DFT results

formula, case, theory, remark, "segregation energy at the most stable site, relative to an interstitial site in bulk Ta (negative = favorable segregation) [eV]"
O at the Σ3 (112)[11̄0] symmetric tilt grain boundary of bcc Ta, one solute per 0.80 nm² of boundary area, RPBE, the same calculation in r2SCAN missed its lab check, -0.31